Calculated properties

1. Nb$_2$Mn$_3$Al [P6$_3$/mmc, no. 194]: r2SCAN density of states within about 0.4 eV of the Fermi level 0.960 states/eV per atom, spin polarisation near the Fermi level -6.73 %, largest spin moment on one atom 2.283 μB
2. Hf$_3$Ge [P1, no. 1]: rev-vdW-DF2 density of states within about 0.4 eV of the Fermi level 0.868 states/eV per atom
3. xifengite (Fe$_5$Si$_3$), Rh-on-Si substitution, 8.33% Rh doping: r2SCAN density of states within about 0.4 eV of the Fermi level 0.591 states/eV per atom, spin polarisation near the Fermi level -50.45 %, net spin moment of the cell 41.95 μB, largest spin moment on one atom 2.927 μB
4. NbW3S4Se4 [P-6m2], neutral W-on-Se antisite (site 2 of 2), 36-atom cell: HSE06 density of states within about 0.4 eV of the Fermi level 0.158 states/eV per atom
5. Pd4Ag3 [Immm]: r²SCAN+SOC density of states within about 0.4 eV of the Fermi level 0.780 states/eV per atom
6. Mg3Y3Au2Ga [P-62m], neutral Au-on-Y antisite, 27-atom cell: PBEsol density of states within about 0.4 eV of the Fermi level 0.619 states/eV per atom
7. ordered Pt$_3$Ge$_{1.5}$Si$_{0.5}$ [C2/m, no. 12]: optB88-vdW density of states within about 0.4 eV of the Fermi level 0.362 states/eV per atom
8. La$_2$PdAgSb$_4$ [P-4m2, no. 115], Cd-on-Pd substitution, 1 out of 4: r2SCAN density of states within about 0.4 eV of the Fermi level 0.407 states/eV per atom
9. AgCu$_2$Al$_5$ [Cm, no. 8]: PBEsol density of states within about 0.4 eV of the Fermi level 0.284 states/eV per atom
10. TaIr$_2$Cu [P4/mmm, no. 123], neutral antisite Ta on the Cu sublattice, 32-atom host supercell: r2SCAN density of states within about 0.4 eV of the Fermi level 0.397 states/eV per atom
11. D03 Fe$_3$Al, Co-on-Al substitution, 1 out of 8: PBEsol density of states within about 0.4 eV of the Fermi level 1.023 states/eV per atom, spin polarisation near the Fermi level -15.35 %, net spin moment of the cell 49.15 μB, largest spin moment on one atom 2.346 μB
12. Sc5Ni2Bi [I4/mcm]: MS0 density of states within about 0.4 eV of the Fermi level 1.013 states/eV per atom
13. V$_3$WAl$_2$C$_2$ [P3m1, no. 156]: r2SCAN density of states within about 0.4 eV of the Fermi level 0.552 states/eV per atom
14. TaMo3S7Se [P3m1], As substituting for Se, 1 in 4: GFN1-xTB (tight binding) density of states within about 0.4 eV of the Fermi level 0.359 states/eV per atom
15. Y6As2SbBi3 [P-1], Ca substituting for Y (next to 3 As and 3 Bi), 1 in 18: optB88-vdW density of states within about 0.4 eV of the Fermi level 0.207 states/eV per atom
16. In$_3$S$_4$ [I4$_1$/amd, no. 141]: rev-vdW-DF2 density of states within about 0.4 eV of the Fermi level 0.324 states/eV per atom